First-principles data

SiClF2 adsorbed on RhSi(011) (MnP type, b < a < c setting) with Si termination / rev-vdW-DF2 (remark: some starts fell apart, so it may be short-lived) / shortest bond from adsorbate Si to surface Rh 2.29 Å / shortest bond from adsorbate Cl to surface Si 2.37 Å / F-Si bond length within the adsorbate 1.61 Å / Si-Cl bond length within the adsorbate 2.27 Å
atomic Si adsorbed on Rh(111) precovered with 7.0 SiCl per nm², 1.01 nm² cell / rev-vdW-DF2 / shortest bond from adsorbate Si to surface Rh 2.31 Å